DFT results

* Co2WNb in R3m: r2SCAN meta-GGA density ρ 12.12 g/cm3, energy above the lowest-energy combination of other phases 74 meV/atom, atomization energy per atom 5.96 eV/atom, density of states at the Fermi energy 0.80 per eV per atom
* VNb2O5 in C2/c: r²SCAN+U maximum local moment m_max 2.14 μB, spontaneous magnetization 0.00 T, energy of the lowest non-ferromagnetic order relative to the ferromagnetic state -8 meV per magnetic atom